Simulation summary

Crystal & Space group & System & Functional & Result \\
\hline
rhombohedral TaNbC₂ & No. 166 & (112̄0) surface, 4.7 Å film & DFT (r2SCAN) & computed band gap Eg 0.00 eV \\
Cd3HgS3Se & P3m1 & neutral Se interstitial, 32-atom cell, from the pure elements & DFT (r2SCAN) & energy of formation 1.43 eV \\